DFT results

Crystal & System & Functional & Remark & Result \\
\hline
Te in place of Si at the interface of NiSi(101) on Si(111) & 1.95×10¹⁴ per cm² & DFT (r2SCAN) & an idealized interface; this method failed its lab check & relative energy E_rel on an interior Si lattice site (main interface site taken as zero) 2.28 eV; energy difference ΔE (substitutional site in the 3rd Si atomic plane minus main interfacial site) 1.42 eV; relative energy E_rel on a lattice site in the 1st atomic plane of Si (main interface site taken as zero) 1.02 eV; E(Si site, 1st atomic layer of NiSi) − E(main interface site) 0.00 eV; energy difference ΔE (Si site in the bulk-like region of NiSi minus main interfacial site) 2.29 eV \\
Si→B substitution at the TiC(111)∥4H-SiC(000-1) interface & sheet concentration of 3.05×10¹⁴ atoms/cm² & DFT (r2SCAN) & a lone dopant may differ; an idealized interface; this method failed its lab check on Si and Ge & energy cost of moving the impurity from the main interface site to an Si site deep inside the 4H polytype of SiC 1.61 eV; relative energy of a dopant substituting for Si in the 6th atomic layer of 4H-SiC (main interface site = 0) 1.16 eV; substitutional site energy on the Si site in the fourth atomic layer of 4H-SiC, relative to the main interface site 0.60 eV; substitutional impurity energy on the Si site in the second atomic layer of 4H-SiC, relative to the main interface site 0.00 eV \\
Sc-for-Ni substitution at the NiGe/Ge interface, NiGe(101) ∥ Ge(111) & sheet concentration of 1.79×10¹⁴ atoms/cm² & hybrid DFT (HSE06) & another sort of site lies lower; a nearly equal site gives another shift; a lone dopant may differ; an idealized interface; the same calculation in r2SCAN failed its lab check & energy change on moving the impurity from the main interface site to the Ni site in the second atomic layer of NiGe 0.00 eV; relative energy ΔE at the substitutional Ge site in the third atomic layer of NiGe (main interface site taken as zero) -0.25 eV; energy difference ΔE (Ni site in the bulk-like region of NiGe minus main interfacial site) 1.45 eV \\
As_Si substitutional impurity at the WSi2(110)∥Si(001) interface & sheet concentration of 1.12×10¹⁴ atoms/cm² & DFT (r2SCAN) & a nearly equal site gives another shift; an idealized interface; this method failed its lab check & relative energy E_rel on an interior Si lattice site (main interface site taken as zero) 0.76 eV; E(Si site, 7th Si atomic layer) − E(main interface site) 0.61 eV; energy difference ΔE (substitutional site in the 3rd Si atomic plane minus main interfacial site) 0.06 eV; energy for Si-site substitution in the second atomic layer of Si with respect to the main interfacial site 0.00 eV; relative energy E_rel on a lattice site in the 1st atomic plane of Si (main interface site taken as zero) 0.00 eV; energy difference ΔE (Si site in the bulk-like region of WSi2 minus main interfacial site) 1.45 eV \\
substitutional Se on Ge or Si sites at the Ge/Si(001) interface & sheet concentration of 1.69×10¹⁴ atoms/cm² & DFT (r2SCAN) & - & relative energy E_rel on an interior Si lattice site (main interface site taken as zero) -0.02 eV; energy at the substitutional site in the sixth Si atomic layer relative to the main interface site -0.01 eV; energy difference ΔE (substitutional site in the 3rd Si atomic plane minus main interfacial site) 0.01 eV; energy for Si-site substitution in the second atomic layer of Si with respect to the main interfacial site 0.10 eV; relative energy E_rel on a lattice site in the 1st atomic plane of Si (main interface site taken as zero) 0.00 eV; energy for Ge-site substitution in the second atomic layer of Ge with respect to the main interfacial site 0.07 eV \\
Sc incorporated on Ga or In sites at the In0.25Ga0.75As/GaAs(001) heterojunction interface & sheet concentration of 1.56×10¹⁴ atoms/cm² & DFT (r2SCAN) & - & energy difference ΔE (Ga site in the bulk-like region of In0.25Ga0.75As minus main interfacial site) -0.05 eV \\
B in place of Si at the interface of NiSi(212) on Si(001) & 1.69×10¹⁴ per cm² & hybrid DFT (HSE06) & the contact is strongly strained; an idealized interface; the same calculation in r2SCAN failed its lab check & relative energy E_rel on an interior Si lattice site (main interface site taken as zero) 0.66 eV; energy difference ΔE (substitutional site in the 3rd Si atomic plane minus main interfacial site) 0.05 eV; energy for Si-site substitution in the second atomic layer of Si with respect to the main interfacial site 0.00 eV; energy difference ΔE (Si site in the bulk-like region of NiSi minus main interfacial site) 1.11 eV \\
As impurity on the Si site at the interface between C54-phase TiSi2(010) and Si(001) & sheet concentration of 1.35×10¹⁴ atoms/cm² & DFT (r2SCAN) & the contact is strongly strained; an idealized interface; this method failed its lab check & site energy of the impurity at a bulk Si lattice site in C54-phase TiSi2 with respect to the main interface site 0.23 eV \\
Si in place of Ge at the interface of Y3Ge5(0001) on Ge(111) & 1.2×10¹⁴ per cm² & DFT (r2SCAN) & an idealized interface; this method failed its lab check & energy difference ΔE (Ge site in the bulk-like region of Y3Ge5 minus main interfacial site) 0.02 eV \\
oxygen at an interfacial interstitial position in the TiN(001)/Si(001) contact & sheet concentration of 1.35×10¹⁴ atoms/cm² & DFT (r2SCAN) & the contact is strongly strained; an idealized interface; this method failed its lab check & energy of an interstitial in bulk Si relative to the main interface site 1.64 eV; relative energy of the interface interstitial (main interface site as zero) 0.00 eV; interstitial site energy in the bulk-like region of TiN, referenced to the main interfacial site 5.66 eV \\
Pt-for-Ni substitution at the NiGe/Ge interface, NiGe(101) ∥ Ge(111) & sheet concentration of 1.79×10¹⁴ atoms/cm² & hybrid DFT (HSE06) & an idealized interface; the same calculation in r2SCAN failed its lab check & energy change on moving the impurity from the main interface site to the Ni site in the second atomic layer of NiGe 0.00 eV; energy difference ΔE (Ni site in the bulk-like region of NiGe minus main interfacial site) 0.28 eV \\
Al impurity on the Si site at the interface between C54-phase TiSi2(010) and Si(001) & sheet concentration of 1.35×10¹⁴ atoms/cm² & hybrid DFT (HSE06) & the contact is strongly strained; an idealized interface; the same calculation in r2SCAN failed its lab check & relative energy E_rel on an interior Si lattice site (main interface site taken as zero) 1.85 eV; energy difference ΔE (substitutional site in the 3rd Si atomic plane minus main interfacial site) 0.73 eV; relative energy E_rel on a lattice site in the 1st atomic plane of Si (main interface site taken as zero) 0.00 eV; site energy of the impurity at a bulk Si lattice site in C54-phase TiSi2 with respect to the main interface site 0.93 eV \\
Sb_Si substitutional impurity at the PtSi(110)∥Si(111) interface & sheet concentration of 1.3×10¹⁴ atoms/cm² & hybrid DFT (HSE06) & an idealized interface; the same calculation in r2SCAN failed its lab check & relative energy E_rel on an interior Si lattice site (main interface site taken as zero) 1.18 eV; energy difference ΔE (substitutional site in the 3rd Si atomic plane minus main interfacial site) 0.80 eV; E(Si site, 1st atomic layer of PtSi) − E(main interface site) 0.00 eV; energy difference ΔE (Si site in the bulk-like region of PtSi minus main interfacial site) 1.53 eV \\
Sc-for-Ni substitution at the NiSi/Si interface, NiSi(101) ∥ Si(111) & sheet concentration of 1.95×10¹⁴ atoms/cm² & DFT (r2SCAN) & another sort of site lies lower; a lone dopant may differ; an idealized interface; this method failed its lab check & energy of an interstitial in bulk Si relative to the main interface site 2.43 eV; relative energy of the interface interstitial (main interface site as zero) -0.31 eV; energy change on moving the impurity from the main interface site to the Ni site in the second atomic layer of NiSi 0.00 eV; energy difference ΔE (Ni site in the bulk-like region of NiSi minus main interfacial site) 2.02 eV; energy difference ΔE (Si site in the bulk-like region of NiSi minus main interfacial site) 0.83 eV \\
interfacial nitrogen impurity on silicon lattice sites, NiSi2(110) on Si(110) & sheet concentration of 1.59×10¹⁴ atoms/cm² & hybrid DFT (HSE06) & another sort of site lies lower; a lone dopant may differ; an idealized interface; the same calculation in r2SCAN failed its lab check & relative energy E_rel on a lattice site in the 1st atomic plane of Si (main interface site taken as zero) 0.00 eV; relative energy of the interface interstitial (main interface site as zero) -1.24 eV; energy difference ΔE (Si site in the bulk-like region of NiSi2 minus main interfacial site) 1.26 eV \\
P substituting for Si at the type-A NiSi2(111)/Si(111) interface & sheet concentration of 1.95×10¹⁴ atoms/cm² & DFT (r2SCAN) & a lone dopant may differ; an idealized interface; this method failed its lab check & relative energy E_rel on an interior Si lattice site (main interface site taken as zero) 0.46 eV; energy at the substitutional site in the sixth Si atomic layer relative to the main interface site 0.40 eV; energy difference ΔE (substitutional site in the 3rd Si atomic plane minus main interfacial site) 0.28 eV; energy for Si-site substitution in the second atomic layer of Si with respect to the main interfacial site 0.02 eV; relative energy E_rel on a lattice site in the 1st atomic plane of Si (main interface site taken as zero) 0.00 eV; E(Si site, 1st atomic layer of NiSi2) − E(main interface site) 0.12 eV \\
Al in place of Ge or Si at the interface of NiSi0.5Ge0.5(010) on Si0.5Ge0.5(001) & 1.62×10¹⁴ per cm² & DFT (r2SCAN) & an idealized interface; this method failed its lab check & energy change on moving the impurity from the main interface site to the Si site in the second atomic layer of NiSi0.5Ge0.5 0.36 eV; relative energy ΔE at the substitutional Ge site in the third atomic layer of NiSi0.5Ge0.5 (main interface site taken as zero) 0.00 eV; relative energy ΔE at the substitutional Si site in the third atomic layer of NiSi0.5Ge0.5 (main interface site taken as zero) 0.27 eV; energy difference ΔE (Ge site in the bulk-like region of NiSi0.5Ge0.5 minus main interfacial site) 0.01 eV \\
PtSi(110)/Si(111) interface with interstitial F & sheet concentration of 1.3×10¹⁴ atoms/cm² & DFT (r2SCAN) & another sort of site lies lower; a nearly equal site gives another shift; an idealized interface; this method failed its lab check & energy of an interstitial in bulk Si relative to the main interface site 1.72 eV; relative energy of the interface interstitial (main interface site as zero) 0.00 eV; substitutional site energy on the Pt site at the interface, relative to the main interface site -0.50 eV; interstitial site energy in the bulk-like region of PtSi, referenced to the main interfacial site 2.68 eV; energy difference ΔE (Pt site in the bulk-like region of PtSi minus main interfacial site) 1.54 eV \\
Cu as an interstitial at the interface of Si0.5Ge0.5 on Si(110) & 1.19×10¹⁴ per cm² & DFT (r2SCAN) & the alloy is an ordered stand-in & energy of an interstitial in bulk Si relative to the main interface site -0.01 eV; relative energy of the interface interstitial (main interface site as zero) 0.00 eV; energy difference ΔE (Ge site in the bulk-like region of Si0.5Ge0.5 minus main interfacial site) 0.17 eV; interstitial site energy in the bulk-like region of Si0.5Ge0.5, referenced to the main interfacial site 0.20 eV; energy difference ΔE (Si site in the bulk-like region of Si0.5Ge0.5 minus main interfacial site) 0.19 eV \\
F impurity on the O site at the Pt(110)/β-Ga2O3(100) interface & sheet concentration of 1.89×10¹⁴ atoms/cm² & DFT (r2SCAN) & a lone dopant may differ; an idealized interface; this method failed its lab check on Si and Ge & substitutional impurity energy on the O site in bulk β-Ga2O3, relative to the main interface site 1.37 eV; E_rel vs. main interface site, impurity substituting for oxygen in the sixth monolayer of β-Ga2O3 1.17 eV; substitutional site energy on the O sublattice in the fifth atomic layer of β-Ga2O3, with the main interface site as zero 0.64 eV; substitutional site energy on the O site in the first atomic layer of β-Ga2O3, relative to the main interface site 0.00 eV \\
interstitially incorporated H at the TiSi2(010)/Si(001) interface, TiSi2 in the C54 phase & sheet concentration of 1.35×10¹⁴ atoms/cm² & DFT (r2SCAN) & the contact is strongly strained; an idealized interface; this method failed its lab check & energy of an interstitial in bulk Si relative to the main interface site 1.66 eV; relative energy of the interface interstitial (main interface site as zero) 0.00 eV; substitutional impurity energy on the Si site in the second atomic layer of C54-TiSi2, relative to the main interface site 0.16 eV; E(interstitial, bulk C54-TiSi2) − E(main interface site) 0.39 eV \\
tin replacing germanium or silicon at the interface between the Ge layer and the Si0.25Ge0.75(001) substrate & sheet concentration of 1.59×10¹⁴ atoms/cm² & DFT (r2SCAN) & the alloy is an ordered stand-in & energy difference ΔE (Ge site in the bulk-like region of Si0.25Ge0.75 minus main interfacial site) 0.02 eV; energy difference ΔE (Si site in the bulk-like region of Si0.25Ge0.75 minus main interfacial site) 0.02 eV; ΔE (replacing Si in Si0.25Ge0.75 atomic layer 6, with respect to the main interface site) 0.02 eV; relative energy ΔE at the substitutional Ge site in the third atomic layer of Si0.25Ge0.75 (main interface site taken as zero) 0.01 eV; energy change on moving the impurity from the main interface site to the Ge site in the second atomic layer of Si0.25Ge0.75 0.01 eV; E(Ge site, 1st atomic layer of Si0.25Ge0.75) − E(main interface site) 0.03 eV \\
Sc in place of Ti at the interface of Ti5Si3(10-11) on Si(001) & 1.69×10¹⁴ per cm² & hybrid DFT (HSE06) & the contact is strongly strained; an idealized interface; the same calculation in r2SCAN failed its lab check & E(Ti site, 1st atomic layer of Ti5Si3) − E(main interface site) 0.00 eV; energy difference ΔE (Ti site in the bulk-like region of Ti5Si3 minus main interfacial site) 0.73 eV \\
interfacial antimony impurity on silicon lattice sites, NiSi2(110) on Si(110) & sheet concentration of 1.59×10¹⁴ atoms/cm² & DFT (r2SCAN) & a nearly equal site gives another shift; an idealized interface; this method failed its lab check & relative energy E_rel on an interior Si lattice site (main interface site taken as zero) 0.51 eV; ΔE vs. main interface site (Si site, atomic layer 5 of Si) 0.42 eV; energy difference ΔE (substitutional site in the 3rd Si atomic plane minus main interfacial site) 0.28 eV; energy for Si-site substitution in the second atomic layer of Si with respect to the main interfacial site 0.07 eV; relative energy E_rel on a lattice site in the 1st atomic plane of Si (main interface site taken as zero) 0.00 eV; E(Si site, 1st atomic layer of NiSi2) − E(main interface site) 0.16 eV \\